| compound | symmetry | functional | mean density of states in a window of roughly ±0.4 eV centred on E$_F$ [states/eV per atom] |
|---|---|---|---|
| C14 Mg$_2$Y | P6$_3$/mmc, No. 194 | MS2 | 1.022 |